1. amorphous InGaZnO_x (In/Ga/Zn molar ratio 2/1/2), Ga atom (bonded to 4 O; to 5 O without the defect; 2.14 Å from the defect) at an O vacancy (charge 0; the missing O was bonded to 2 In and 1 Ga; nearest metals In at 1.5 Å, In at 2.0 Å, Ga at 2.1 Å, Ga at 3.2 Å and Zn at 3.4 Å): r²SCAN (remark: not checked against measurements; a learned potential made the glass; with the core hole its sign may differ) initial-state Ga 1s core-level shift (CLS) from the mean Ga binding energy in the defect-free film 0.12 eV, initial-state Ga 1s core-level binding energy shift relative to the same atom in the defect-free structure 0.48 eV
2. normal Si-O bond in the near-interface region of the SiO₂/4H-SiC(112̄0) stack, 0.2 Å into the 4H-SiC from interface 1, total charge 0, reaction: Si-O + H2O → Si-OH + H-O: HSE (remark: one path at one site in one model; may include a change elsewhere in the stack; not checked against measurements) energy barrier from the initial state to the transition state 3.38 eV
3. bare Al(111), one impact of a neutral 25 eV Ar atom, incident along the normal, aimed at a point 0.1 Å from the highest Al atom, on a line that passes 0.10 Å from Al at the top and 1.54 Å from Al 2.5 Å below the top, slab at 0 K, at the moment of the greatest force on the projectile: r2SCAN+rVV10 on r2SCAN geometries (remark: not checked against measurements; one trajectory, not a mean) potential energy V (zero for the slab at rest with the projectile far away) 11.35 eV
4. vacuum-separated ZrO₂ (101) slab containing 6 cation planes and constructed from the tetragonal structure (space group P42/nmc), indexed on a 3.6 × 3.6 × 5.2 Å cell, with 2 H2O taken up on each face, doped with 2 Gd for Zr and 1 O vacancy per 45 Å² cell, dopants in the outermost cation layer: r2SCAN on r2SCAN+rVV10 geometries (remark: not checked against measurements) solution energy relative to bixbyite Gd₂O₃ and monoclinic ZrO₂ -0.660 eV per Gd
5. SiCl₃OH adsorbate on a tetragonal WSi₂(112) slab with Si termination and a pre-existing O adlayer of 12.9 atoms nm⁻², 1.24 nm² cell: rev-vdW-DF2 (remark: this method missed its lab check on clean surfaces; the surface itself rearranges; it may split as it lands; may include a further rebuilding of the surface) surface binding energy of the adsorbate, E_b (negative if bound) -1.09 eV
6. β-Si3N4(0001) with 6.0 NH2 and 6.0 NH per nm², surface N atom (bonded to H and Si, and to V of the adsorbate; donating an H bond to N; level with the adsorbate-free surface's top heavy atom) beside the adsorbed product of the step N-H* + VO(OiPr)3 → N-VO(OiPr)2* + iPrOH, coverage 0.67 per nm²: r2SCAN on r2SCAN+rVV10 geometries (remark: the product may have lower forms) atoms-in-molecules (AIM) charge on N in the ground state -1.65 e, N Bader charge (core-hole state, incl. hole charge) -1.42 e
7. Ti₂CN in I4₁/amd, #141, Ir at the C position, an ordered alloy: PBEsol on r2SCAN geometries (remark: not checked against measurements) defect formation energy of dissolved Ir, carbon chemical potential from diamond, Ir from its bulk 5.97 eV
8. lone Ru adatom at a square-microfaceted A step on Pd(111): transition-state theory on RPBE with PBEsol's prefactor (remark: the same calculation in r2SCAN+rVV10 missed its lab check on barriers; the adatom is metastable, as it's lower once it enters or rearranges the surface; the slab's magnetism may be an artefact; the prefactor is assumed, and may be tenfold off; only a scale, as the barrier is under 3 kT) k_ex,down per path (T = 25 °C) 1.6e+12 s⁻¹, k_ex,down per path (T = 100 °C) 1.7e+12 s⁻¹, k_ex,down per path (T = 250 °C) 1.9e+12 s⁻¹, k_ex,down per path (T = 400 °C) 2e+12 s⁻¹